{"formula": "(101) surface of α-cristobalite SiO2 with 4.9 Q³ silanols/nm²", "case": "band of the O-H stretch of OH bonded to Si (one mode per cell) at the reacting site before the step Zn-O-H* + HfCl4 → Zn-O-HfCl3* + HCl (earlier: ZnMe2 binds at O-H and loses Me as CH4, then H2O replaces the grafted group's Me with OH, releasing CH4), in-plane cell area of 1.6 nm²", "xc": "DFT-PBEsol", "mean length of the bonds involved in the stretch [Å]": 0.977}
{"formula": "a-Al2O3 terminated by OH at an areal density of 7.2 nm⁻²", "case": "band of the O-H stretch of hydrogen-bonded OH bonded to two Al (the higher in wavenumber of 2 such; one mode per cell) at the reacting site before the step O-H* + HfCl4 → O-HfCl3* + HCl, in-plane cell area of 1.1 nm²", "xc": "DFT-PBEsol", "remark": "one small patch, and a learned potential made the glass; other bonds also changed, which the equation doesn't show", "mean length of the bonds involved in the stretch [Å]": 0.994}
{"formula": "(-111) facet of monoclinic HfO2 hydroxylated to 2.3 terminal and 2.3 bridging OH sites per nm²", "case": "band of the antisymmetric Mo-O stretch of O bonded to Hf and Mo (mixed with the bend of OH bonded to two Hf; the lower in wavenumber of 2 such; one mode per cell) at the reacting site after the step O-H* + O-MoO2Cl* → (O)2MoO2* + HCl (earlier: MoO2Cl2 binds at O-H and loses Cl as HCl), in-plane cell area of 1.3 nm²", "xc": "r²SCAN+rVV10", "remark": "other bonds also changed, which the equation doesn't show; the product may have lower forms", "mean length of the bonds involved in the stretch [Å]": 1.821, "k_∥ (Cartesian, interatomic, along the bond) [eV/Å²]": 25.7, "portion of the band attributable to the stated motion [%]": 41}
{"formula": "AlN(10-10) passivated with one OH group on every outermost Al and one H atom on every outermost N", "case": "band of the Al-O stretch of OH bonded to Al (mixed with the bend of OH bonded to Al; motion of the slab's own bonds; 4 modes per cell) at the reacting site before the step O-H* + HfCl4 → O-HfCl3* + HCl, in-plane cell area of 0.9 nm²", "xc": "DFT-PBEsol", "mean length of the bonds involved in the stretch [Å]": 1.749}
{"formula": "bare Ru(0001)", "case": "band of the antisymmetric C-H stretch of CH3 bonded to C (6 modes per cell) at the reacting site after the step SiH3(NiPr2) → SiH3* + NiPr2*, 1.0 nm² cell", "xc": "rev-vdW-DF2", "remark": "the product may have lower forms", "mean length of the bonds involved in the stretch [Å]": 1.101}
{"formula": "β-Si3N4(10-10) with 4.5 NH2 and 4.5 NH per nm²", "case": "band of the antisymmetric C-H stretch of CH3 bonded to N (the highest in wavenumber of 3 such; 5 modes per cell) at the reacting site after the step N-H* + Hf(NMe2)4 → N-Hf(NMe2)3* + HNMe2, 1.3 nm² cell", "xc": "rev-vdW-DF2", "remark": "the product may have lower forms", "mean length of the bonds involved in the stretch [Å]": 1.104}
{"formula": "otherwise H-passivated (110) surface of Si", "case": "band of the Si-H stretch of SiH2 bonded to Ge and Si (2 modes per cell) at the reacting site after the step Si2H6(g) → Si2H5* + H* (at two bonded surface atoms (bare Si and bare Ge)), in-plane cell area of 1.3 nm²", "xc": "r²SCAN+rVV10", "remark": "the product may have lower forms", "mean length of the bonds involved in the stretch [Å]": 1.491, "k_∥ (Cartesian, interatomic, along the bond) [eV/Å²]": 16.1}
{"formula": "a-InGaZnO4 terminated by OH at an areal density of 6.9 nm⁻²", "case": "band of the O-H stretch of OH bonded to Ga and In (one mode per cell) at the reacting site before the step O-H* + MoO2Cl2 → O-MoO2Cl* + HCl, in-plane cell area of 1.2 nm²", "xc": "DFT-PBEsol", "remark": "one small patch, and a learned potential made the glass", "mean length of the bonds involved in the stretch [Å]": 0.975}
{"formula": "hydroxylated MgO(111) at a bridging-OH coverage of 13.1 per nm²", "case": "band of the Hf-O stretch of O bonded to Hf and three Mg (mixed with the Mg-O stretch of O bonded to Hf and three Mg; one mode per cell) at the reacting site after the step O-H* + Hf(NMe2)4 → O-Hf(NMe2)3* + HNMe2, in-plane cell area of 0.9 nm²", "xc": "rev-vdW-DF2", "remark": "the product may have lower forms", "mean length of the bonds involved in the stretch [Å]": 2.002}
{"formula": "pristine Cu(111)", "case": "band of the C-H stretch of CH bonded to two C (one mode per cell) at the reacting site after the step RuCp2 → Ru(C5H5)* + C5H5*, in-plane cell area of 0.9 nm²", "xc": "rev-vdW-DF2", "remark": "the product may have lower forms", "mean length of the bonds involved in the stretch [Å]": 1.094}
{"formula": "bare Mo(110)", "case": "band of the antisymmetric C-H stretch of CH3 bonded to three Mo (the lower in wavenumber of 2 such; one mode per cell) at the reacting site after the step AlMe3 → AlMe2* + Me*, 1.1 nm² cell", "xc": "rev-vdW-DF2", "remark": "the product may have lower forms", "mean length of the bonds involved in the stretch [Å]": 1.129}
{"formula": "pristine W(110)", "case": "band of the W-O stretch of O bonded to Mo and three W (mixed with the Mo-O stretch of O bonded to Mo and three W; the 2nd highest in wavenumber of 3 such; 2 modes per cell) at the reacting site after the step MoO2Cl* → MoO2* + Cl* (earlier: MoO2Cl2 dissociates at its bond to Cl), in-plane cell area of 1.1 nm²", "xc": "r²SCAN+rVV10", "remark": "other bonds also changed, which the equation doesn't show; the product may have lower forms", "mean length of the bonds involved in the stretch [Å]": 2.133, "k_∥ (Cartesian, interatomic, along the bond) [eV/Å²]": 5.1, "portion of the band attributable to the stated motion [%]": 64}